{"compound": "α-Ga2O3", "space_group": "R-3c", "system": "Ge on Ga's site", "method": "HSE06 + a hydrogenic model with r2SCAN's band mass", "remark": "the host's gap may be too narrow; this method missed its lab check", "transition level above valence band (+1/0) [eV]": 4.62, "transition level below conduction band (+1/0) [eV]": 0.02, "experiment": "Ga2O3 (β, C2/m): defect level below the conduction band = 30 meV (for Ge, donor, Ga site, temperature-dependent Hall effect), defect level below the conduction band = 30 meV (for Ge, donor, low donor concentration limit, approximate, temperature-dependent Hall effect)"}
{"compound": "zinc-blende GaP", "space_group": "F-43m", "system": "Zr on Ga's site", "method": "r2SCAN with HSE06 band edges", "remark": "less sure for a partly filled d or f shell; this method missed its lab check", "transition level above valence band (+1/0) [eV]": 1.33, "transition level below conduction band (+1/0) [eV]": 0.93, "transition level above valence band (0/-1) [eV]": 1.92, "transition level below conduction band (0/-1) [eV]": 0.34}
{"compound": "Ta on Zr's site in free-standing monolayer 1T-ZrS2", "method": "r2SCAN+rVV10 + SOC", "remark": "such values missed their lab check", "transition level above valence band (+1/0) [eV]": 1.16, "transition level below conduction band (+1/0) [eV]": 0.33, "transition level relative to the vacuum level (+1/0) [eV]": -5.60, "transition level above valence band (0/-1) [eV]": 1.59, "transition level below conduction band (0/-1) [eV]": -0.10, "transition level relative to the vacuum level (0/-1) [eV]": -5.16}
{"compound": "added indium atom in amorphous SiO₂ with OH/Si = 1/6", "system": "average of the lowest-energy sites of the cells", "method": "r2SCAN+rVV10 on r2SCAN geometries", "remark": "not checked against measurements; the glass is a bond-switching model", "transition level above valence band (+3/+2) [eV]": 0.27, "transition level above valence band (+2/+1) [eV]": 0.37, "transition level above valence band (+1/0) [eV]": 4.96}
{"compound": "monoclinic HfO₂", "system": "barium substitutional on hafnium (BaHf), overall spin moment 0 μB when the defect charge is 0, 1 μB when it is -1", "method": "DD-r2SCAN", "remark": "one charge is never the lowest (negative U)", "transition level above valence band (0/-1) [eV]": 1.96, "transition level below conduction band (0/-1) [eV]": 4.62}
{"compound": "Br_Se point defect in suspended monolayer 2H-MoSe₂", "method": "r2SCAN+rVV10", "remark": "such values missed their lab check", "transition level above valence band (+1/0) [eV]": 1.01, "transition level below conduction band (+1/0) [eV]": 0.56, "transition level relative to the vacuum level (+1/0) [eV]": -4.57, "transition level above valence band (0/-1) [eV]": 1.73, "transition level below conduction band (0/-1) [eV]": -0.16, "transition level relative to the vacuum level (0/-1) [eV]": -3.85}
{"compound": "diamond-cubic Ge", "space_group": "Fd-3m", "system": "Mn on Ge's site, net spin 4 μB at charge -1 and 5 μB at charge -2", "method": "HISS", "remark": "this method missed its lab check", "transition level above valence band (-1/-2) [eV]": 0.45, "transition level below conduction band (-1/-2) [eV]": 0.62, "experiment": "Ge (Fd-3m): defect level above the valence band = 0.16 eV (for Mn, double acceptor, first level (0/-)), defect level below the conduction band = 0.37 eV (for Mn, double acceptor, A2- state, resistivity)"}
{"compound": "ordered Hf₀.₅Zr₀.₅O₂", "space_group": "Pc, monoclinic", "system": "platinum substitutional on hafnium (PtHf), overall spin moment 0 μB when the defect charge is 0, 1 μB when it is -1", "method": "HISS", "remark": "this method missed its lab check", "transition level above valence band (0/-1) [eV]": 3.38, "transition level below conduction band (0/-1) [eV]": 3.11}